formula & symmetry & case & method & remark & result \\
\hline
Ni$_2$Al$_3$ & P-3m1 & O at a vacancy of Ni near Ni on Al's site, replacing one 1a Al atom & DFT (r2SCAN) & not checked against measurements; it's magnetic in only some functionals & formation energy relative to that of off-center O on Al's site, at the 1a Al site -1.30 eV \\
germanium-I & - & Ga-vacancy complex (V$_{\mathrm{Ge}}$–Ga$_{\mathrm{Ge}}$), at the measured lattice, charge 0, spin 1/2, about Cs symmetry, nucleus: Ge with 3 Ge at 2.48 to 2.53 Å, 3.58 Å from the atom with the most spin, mean of 2 alike & DD-PBE0 on HSE06 geometries & sensitive to the k-mesh & ∫(ρ↑ − ρ↓) dV over the atom's Voronoi cell 0.041 electrons \\
niobium (Nb) & Im-3m & substitutional-interstitial Ti-O pair (Ti on the Nb site), 108-site supercell & PBEsol on rescaled r²SCAN geometries & not checked against measurements; only an order of magnitude, with no vibrational entropy & log10 of the equilibrium association constant K = [XY]/([X][Y]) in dilute solution at 100 °C (pair and free-solute concentrations per host atom) 7.6; log10 of the equilibrium association constant K = [XY]/([X][Y]) in dilute solution at 400 °C (pair and free-solute concentrations per host atom) 4.4 \\
α-PdCl$_2$(110) surface & - & reaction Pd(THF)* + 2 Cl* → Pd vacancy + PdCl2(THF)(g) at a top Pd atom (originally bonded to 4 Cl), 1.55 nm² cell & r²SCAN+rVV10 & not checked against measurements; a state may be metastable & desorption energy of the etching product 4.05 eV \\
initially bare W(110), after adding 14.2 O per nm² & - & one impact of a neutral 15 eV Ar atom, incident along the normal, on a line that passes 1.43 Å from O 1.2 Å above the top and 1.75 Å from O 1.2 Å above the top, slab at 0 K, depths below the host's highest atom, negative above it & r²SCAN molecular dynamics & one trajectory, not a mean & projectile's kinetic energy 1.3 fs into the simulation 15.03 eV; projectile's kinetic energy 8.9 fs into the simulation 14.89 eV; projectile's kinetic energy 16.6 fs into the simulation 13.67 eV; projectile's kinetic energy 26.2 fs into the simulation 8.18 eV; projectile's kinetic energy 43.8 fs into the simulation 0.17 eV; projectile's kinetic energy 45.7 fs into the simulation 0.22 eV \\
a-WO$_3$ & - & reaction W-O + H2 → W-H + H-O of one molecule with one W-O bond, lowest found in a search over such bonds & r²SCAN+rVV10 & barely checked against measurements; a learned potential made the glass; its cells are open ones, with large voids; probably about 0.2 eV too low, to judge by coupled cluster on molecules; the search is unsure in glasses with a metal; reducing the cations instead may be far more favourable; may be too high, as the bonds picked for it gave no value; the attacked bond doesn't fully break & transition-state energy relative to the gas-phase molecule and pristine glass 1.32 eV \\
perovskite SrZrO$_3$ with 1 Y and 1 Nb both substituting for Zr per 8 formula units & - & lowest arrangement found, stress-free, space group P-1, pseudocubic axes a ≤ b ≤ c & DFT (PBEsol) & the same calculation in PBEsol on the r2SCAN+rVV10 structure missed its lab check & ion-clamped dielectric constant in the a direction 4.67; electronic dielectric constant ε$_∞$ along b 4.70; ε^∞_cc 4.70 \\
amorphous InGaZnO_x (In/Ga/Zn molar ratio 3/1/2) & - & metal with a share of the trapped electrons at interstitial H (charge -1; with two electrons trapped on metals) & LAK ΔSCF on r²SCAN geometries & not checked against measurements; a learned potential made the glass; without the cell's charged background, about 0.2 eV higher per unit of positive charge; most sites may ionize in a larger cell; some sites aren't minima in HSE06; most sites include a lasting rearrangement of the glass; most sites are probably less stable than at charge +1 & In 3d binding energy minus its mean value in the defect-free film (averaged over 34 In sites) -0.45 eV; lowest In 3d chemical shift from the mean indium binding energy in the defect-free film (34 sites where the atom is indium) -1.18 eV; In 3d BE shift vs. the defect-free film's In mean (highest of 34 sites occupied by In) 0.00 eV; mean In 3d core-level binding-energy shift over the 16 sites bonded to 4 O (relative to the In mean in the defect-free film) -0.40 eV; mean In 3d core-level binding-energy shift over the 8 sites bonded to 5 O (relative to the In mean in the defect-free film) -0.52 eV \\
gas-phase protolysis Pt(MeCp)(CH3)3 + PH3 → Pt(MeCp)(CH3)2(PH2) + CH4 & - & - & ωB97X-D3(BJ) & - & distance between the newly bonded Pt and P atoms in the first product 2.30 angstrom; MBO of the newly formed Pt–P bond in product 1 0.96; Hirshfeld atomic charge of platinum in product 1 0.44 e; length of the new hydrogen–carbon bond in the second reaction product 1.10 angstrom; Mayer bond order of the second product's new hydrogen–carbon bond 1.00 \\
TiN(001)/monoclinic HfO$_2$(010)/TiN(001) capacitor with excess oxygen (7.5 atoms/nm²) & - & N atom (bonded to 1 C at 1.42 Å and 4 Ti at 2.16 to 2.22 Å; bonded to the added C; in the electrode's outer plane) at C on O's site (1.0 Å outside the electrode's outer plane) in a stack & PBEsol ΔSCF on r²SCAN geometries & atoms' shifts narrowly missed their lab check; one small model of the interface; includes a wider rearrangement of the stack; atoms move off their sites & N 1s BE shift vs. the same atom without the defect 1.52 eV; N 1s ΔBE, initial-state part (with defect minus without, same atom) 1.37 eV; N 1s ΔBE, final-state part (with defect minus without, same atom) 0.15 eV \\
α-aluminum oxide & - & Mo-on-Al substitution (Mo$_{\mathrm{Al}}$), net spin 2 μB at charge -1 and 1 μB at charge -2 & DD-r²SCAN & such values missed their lab check & emission FWHM at 0 K for hole capture in charge state -2 0.72 eV \\
second transition state in the aqueous oxidation of the Si-Si bond of SiH-Si at a corner of a ten-atom cage cut from silicon and capped with H, as on a (111) face (a cluster model of silicon) by peracetic acid with HF & - & 3 further explicit waters, etchant at 1 mol/L, its parts already together, multistep oxidation; at this point: Si-O forms, Si-Si breaks, O-O breaks and H transfer & ωB97M-V/SMD//B3LYP-D4 & - & Si(central)–Si(leaving) Wiberg index 0.79; intrinsic atomic orbital partial charge on the central silicon atom 0.42 e; IAO-derived partial atomic charge on the Si being displaced 0.21 e \\
heavily doped InSb (F-43m) with 3.12% substitution of Sb by As ([As] = 4.5×10²⁰ cm⁻³) & - & periodic array of neutral dopants, at the undoped r2SCAN+rVV10 lattice, no spin-orbit coupling & HSE06 on r²SCAN geometries & not checked against measurements & valence-band shift ΔE$_v$ relative to the undoped crystal, aligned at the host cores -0.016 eV; unfolded spectral weight of the valence band maximum 99 %; VBM weight on As 1.2 %; doping-induced conduction band edge shift (aligned at the host cores) -0.085 eV; spectral weight retained by the conduction band edge 97 %; As character of the CBM 1.9 % \\
the reaction BH3* → BH2* + H* on Mo(110) precovered with 2.3 acac per nm² & - & 1.75 nm² cell, acac: acetylacetonate & optB88-vdW//rev-vdW-DF2 & not checked against measurements; the layer rearranges into a higher form than its reference, and a lower one may exist; the layer has a lower arrangement that the search missed & energy of reaction with all species adsorbed separately 0.19 eV \\
sublimation 1/2 Ti2(dmae)4(C2H4O2)2(s) → TiC10H24N2O4(g) (C2H4O2 has SMILES [O-]CC[O-]) & - & molecular crystal, space group P-1, 1 formula unit per primitive cell & PBE0-D4//rev-vdW-DF2 & the same calculation in rev-vdW-DF2 missed its lab check on differences between like compounds & electronic sublimation energy (no vibrational corrections) 122.9 kJ mol⁻¹; enthalpy of sublimation at 298 K 119.1 kJ mol⁻¹ \\
amorphous In-Ga-Zn oxide (In:Ga:Zn = 1:4:1) & - & O atom (bonded to 1 In and 2 Ga; 2.90 Å from the defect) at an O vacancy (charge 0; the missing O was bonded to 1 In and 2 Ga; nearest metals Ga at 1.8 Å, In at 1.8 Å, Ga at 2.6 Å, Ga at 3.3 Å and Ga at 3.3 Å) & LAK on r²SCAN geometries & such values missed their lab check; a learned potential made the glass & nuclear quadrupole coupling constant C_Q of ¹⁷O 4.81 MHz \\
Ti2AlN & P63/mmc & Au migration by the vacancy mechanism, on Al's site, paired with a vacancy of Al & DFT (r2SCAN) & not checked against measurements; activation energies built on it missed their lab check & barrier to migration parallel to the (001) plane 0.84 eV; maximum saddle-point energy of the dopant-moving jumps, with the lowest dopant–vacancy pair as zero 0.70 eV \\
4L GaS (AbbA BccB CbbC AccA stacking) & - & sites lettered from the bottom, anions in capitals & rev-vdW-DF2 with spin-orbit coupling & not checked against measurements & electrostatic potential offset of layer 2 relative to layer 1 (averaged over each layer's atoms, layers labelled from the bottom) -7.8 mV; electrostatic potential offset of layer 3 relative to layer 2 (averaged over each layer's atoms, layers labelled from the bottom) 0.0 mV; electrostatic potential offset of layer 4 relative to layer 3 (averaged over each layer's atoms, layers labelled from the bottom) 7.8 mV \\
(101)-oriented α-cristobalite SiO$_2$ with surface concentrations of 2.4 × 10¹⁴ OSi(CH3)3/cm² and 2.4 × 10¹⁴ OH/cm² & - & C atom (in a molecule with no bond to the surface; bonded to H, O and C) of intact adsorbed butanal, coverage 0.61 per nm² & HSE06 ΔSCF on r²SCAN+rVV10 geometries & not checked against measurements; one of several forms of this termination; at best metastable, as a reacted form is lower; less sure, as electrons probably drifted into a level that the hole pulls down & core-level C 1s binding-energy shift (relative to C bonded to H, O and C in gaseous butanal) -0.82 eV \\
O vacancy with added Se near the amorphous Al$_2$O$_3$/amorphous InGaZnO$_4$ interface & - & 0.2 Å into the amorphous InGaZnO4 from interface 1 & hybrid DFT (HSE06) & one site in one model; this method missed its lab check & isotropic 77Se hyperfine parameter at the most spin-polarized atom in charge state +1 635.7 MHz \\
Nb_W+Cl_S complex, two substituents on neighbouring sites, in isolated free-standing monolayer 2H-WS$_2$ & - & - & hybrid DFT (HSE06) & such sites, shapes and spins missed their lab check & total magnetic moment (spin only) in charge state 0 0.0 μ_B; d$_{NN}$(Nb–S), q = 0 2.43 angstrom; Bader charge of Nb for the defect in charge state 0 1.67 e; d$_{NN}$(Cl–W), q = 0 2.46 angstrom; Bader charge of Cl for the defect in charge state 0 -0.56 e; total magnetic moment (spin only) in charge state -1 1 μ_B \\
the reaction Ru(Cp)* → Ru(cyclo[CCHCHCHCH])* + H* on Ru(0001) precovered with 3.9 O per nm² & - & 1.02 nm² cell & r²SCAN+rVV10//rev-vdW-DF2 & the same calculation in rev-vdW-DF2 missed its lab check on clean surfaces' barriers; an adsorbate's ring lies on the surface, and has nearly left its metal & reverse activation energy relative to the separately adsorbed products 0.39 eV \\
hydroxylated anatase TiO2(001), with 4.7 terminal OH per nm² & - & surface Ti atom (bonded to 6 O; 1.5 Å below the adsorbate-free surface's top heavy atom; Ti-O 1.83 to 2.18 Å) beside intact adsorbed ZrCl4, coverage 0.78 per nm² & r²SCAN ΔSCF on r²SCAN+rVV10 geometries & its lab check passed, but had no case like this; the real surface's full reconstruction is left out; its calibration, in a metal, may not carry over; less sure, as electrons probably drifted into a level that the hole pulls down; less sure for a transition metal in a compound & binding energy E$_b$ of the titanium 2p3/2 level with respect to the vacuum level of the surface without adsorbates (calibrated to one measured line) 463.50 eV \\
gallium zinc oxide (amorphous, 1 Ga per 1 Zn) & - & Zn atom (neighbours O at 1.86, 1.88 and 1.89 Å; nearest metal Zn at 2.98 Å; 2.13 Å from the defect) at an O vacancy (charge +2; the missing O was bonded to 4 Zn; nearest metals Zn at 1.8 Å, Zn at 2.1 Å, Zn at 2.4 Å, Zn at 2.5 Å and Ga at 3.0 Å) & DFT (r2SCAN) & not checked against measurements; a learned potential made the glass; without the cell's charged background, about 0.2 eV higher per unit of positive charge; with the core hole its sign may differ & initial-state Zn 1s core-level shift (CLS) from the mean Zn binding energy in the defect-free film 0.59 eV; Zn 1s binding energy shift in the initial-state approximation, relative to the same atom without the defect 0.60 eV \\
a-Hf$_2$Si$_2$O$_5$N$_2$ & - & reaction Si-O + NH3 → Si-NH2 + H-O of one molecule with one Si-O bond, at one 1.61 Å bond picked for a low transition state, with the attacked Si bonded to 3 O and 1 N, and the leaving O to 1 Si and 1 Hf at an angle of 166° to the bond, in the product & r²SCAN+rVV10 & a learned potential made the glass; other bonds change too; the attacked bond doesn't fully break & Si–O distance for the scissile bond (attacked to departing atom) 1.72 angstrom; d(Si–N) between the attacked atom and the N from the molecule 1.95 angstrom; separation of the migrating hydrogen from the molecule-derived nitrogen 3.26 angstrom; distance between the leaving O and the transferred H 0.98 angstrom \\
Al(CH$_3$CH(CH$_3$)O)(CH$_3$)$_2$(g) + CH$_3$CH$_2$OH(g) → Al(CH$_3$CH(CH$_3$)O)(CH$_3$CH$_2$O)(CH$_3$)(g) + CH$_4$(g) & - & - & ωB97M-V//ωB97X-D3(BJ) & - & Eckart κ(T) for the highest transition state at T = 100 °C 1; Eckart κ(T) for the highest transition state at T = 200 °C 1; Eckart κ(T) for the highest transition state at T = 300 °C 1; Eckart κ(T) for the highest transition state at T = 400 °C 1 \\
gas-phase dissociative ionization e⁻ + MgCp2(OH2) → MgCp2⁺ + H2O + 2 e⁻ & - & - & ωB97M-V//ωB97X-D3(BJ) & not checked against measurements & 0 K thermochemical threshold energy 8.25 eV \\
IrAl3 & P63/mmc & Na3As-type structure, in tension along [2-1-10], other stresses relaxed & DFT (r2SCAN) & past the first instability in r2SCAN & minimum phonon frequency over q-points commensurate with a small supercell at a tensile strain of 5% (excluding acoustic modes at Γ, imaginary given as negative) -1.17 THz; minimum phonon frequency over q-points commensurate with a small supercell at a tensile strain of 10% (excluding acoustic modes at Γ, imaginary given as negative) -2.95 THz; minimum phonon frequency over q-points commensurate with a small supercell at a tensile strain of 17.5% (excluding acoustic modes at Γ, imaginary given as negative) -4.02 THz \\
bare Au(111) surface & - & ordered monolayer of the phosphonic acid C6H7O3P (R-PO(OH)2 → RPO3* + H2, R = phenyl), 3.43 molecules per nm², 1 per cell & rev-vdW-DF2 & without the herringbone reconstruction & average number of bonds between adsorbate and surface, N$_b$ 3 per molecule; average O(molecule)–Au(surface) bond distance 2.16 angstrom \\
gaseous SiH2(OtBu) & - & name: (tert-butoxo)dihydridosilicon & binary-encounter-Bethe (BEB) theory on G0W0 levels//ωB97X-D3(BJ) & not checked against measurements & Maxwellian EII rate coefficient at kT_e = 2 eV 4.7e-16 m³/s; Maxwellian EII rate coefficient at kT_e = 3 eV 3.5e-15 m³/s; Maxwellian EII rate coefficient at kT_e = 5 eV 2.2e-14 m³/s; Maxwellian EII rate coefficient at kT_e = 10 eV 1.2e-13 m³/s \\
monoclinic ZrO2 & P21/c & Y on Zr's site next to interstitial H, charge -1, spin 1/2, about C1 symmetry, nucleus: O with 4 Zr at 2.15 to 2.26 Å, 3.87 Å from the atom with the most spin & hybrid DFT (HSE06) & this charge is never the stable one & oxygen-17 hyperfine interaction tensor eigenvalue closest to zero 1.84 MHz; ¹⁷O HFC principal value A$_{ii}$ (second largest in magnitude) 2.08 MHz; principal component of A(¹⁷O) with the largest absolute value -6.50 MHz; core-polarisation term of the isotropic ¹⁷O HFCC 1.76 MHz \\
third transition state in the aqueous cleavage of the Si-O bond of Si(OH)3-OB(OH)2 (a cluster model of borosilicate glass) by HF with H3PO4 & - & 3 further explicit waters, etchant at 1 mol/L, its parts already together, associative path; at this point: H transfer & ωB97M-V/SMD//B3LYP-D4 & - & Wiberg bond index of the Si–O bond to the leaving group 0.41; intrinsic atomic orbital partial charge on the central silicon atom 1.94 e; IAO-derived partial atomic charge on the O being displaced -0.78 e \\